{"formula": "InGaSSe", "case": "sheet", "xc": "DFT (LDA)", "electron affinity (EA) [eV]": 4.65}
{"formula": "Al2PAs", "sg": "R3m", "xc": "DFT (PBEsol)", "hole effective mass (harmonic mean over directions) [m0]": 0.303, "G_Hill [GPa]": 42.49, "Young's modulus (Voigt–Reuss–Hill average) [GPa]": 108.1, "single-crystal elastic constant C11 [GPa]": 144.3, "single-crystal elastic constant C12 [GPa]": 51.19}
{"formula": "ZnO", "experimental value": "band gap 3.3 eV (298 K)", "xc": "HSE06@PBE", "calculated bandgap [eV]": 2.46}
{"formula": "RhRuZn₂", "sg": "No. 225", "xc": "DFT (PBE)", "calculated bandgap [eV]": 0.00}
{"formula": "VHf2TaO8", "sg": "Cmm2", "xc": "SevenNet-0 (machine-learned potential)", "G_Hill [GPa]": 47.67, "Young's modulus (Voigt–Reuss–Hill average) [GPa]": 132.0, "VRH Poisson's ratio": 0.384, "speed of sound (longitudinal, polycrystalline) [km s⁻¹]": 5.580, "polycrystalline shear wave velocity [km s⁻¹]": 2.421, "θ_D from elastic constants [K]": 353.7}
{"formula": "MgHfO₃", "sg": "No. 12", "xc": "revPBE", "remark": "doubtful: it includes the strain energy of another functional's geometry", "enthalpy of formation [eV per atom]": -2.79}
{"formula": "Mg₂Co₃Pt₃C₂", "sg": "No. 115", "xc": "SCAN", "degree of spin polarisation around E_F [%]": -27.23, "maximum spin magnetic moment on a single atom [Bohr magnetons]": 1.728}
{"formula": "Ti₃CN₂", "sg": "No. 15", "xc": "DFT (PBE)", "N(E) within ~0.4 eV of E_F [states/eV per atom]": 0.345}
{"formula": "NbW₃Se₈", "sg": "No. 25", "xc": "GFN1-xTB (tight binding)", "V/N [Å3/atom]": 18.5}
{"formula": "Y₃TlP₄", "sg": "No. 221", "xc": "PET-MAD-S 1.6 (machine-learned potential)", "lowest zone-center optical phonon frequency (negative if imaginary) [1/cm]": 24.21}
{"formula": "RuFe₂Pt", "sg": "No. 123", "case": "[110] axis strained uniaxially by +1.6%", "xc": "WC", "magnetic moment [μB/atom]": 0.00}
{"formula": "In3GaN4", "sg": "Cm", "case": "-1.2% biaxial strain in the (100) plane", "xc": "DFT (PBEsol)", "cell parameter a [Å]": 12.72, "lattice constant b [Å]": 3.401, "length of lattice vector c [Å]": 5.908, "calculated density [g/cm^3]": 6.884, "average nearest-neighbor distance [Å]": 2.039, "shortest Ga–neighbor distance in the first coordination shell [Å]": 1.960}
{"formula": "CuVOSe", "sg": "No. 25", "xc": "PET-OMat-S (machine-learned potential)", "remark": "doubtful: it relaxed to a cell whose proportions differ from the given one's by over 8%", "bulk modulus B_0 [GPa]": 88}
{"formula": "AlAs", "experimental value": "smallest direct gap 2.95 eV (zincblende, 300 K)", "xc": "PBE+D3", "calculated direct gap E_g,dir [eV]": 1.873}
{"formula": "In4AlAs5", "sg": "I-4m2", "case": "-1.6% uniaxial strain along [100]", "xc": "DFT (PBEsol)", "strain-induced change in total energy [meV/atom]": 1.760, "uniaxial stress σ (positive in tension) [GPa]": -1.262}
{"formula": "AgCuAl4", "sg": "P4/mmm", "xc": "DFT (PBE)", "N(E) within ~0.2 eV of E_F [states/eV per atom]": 0.327}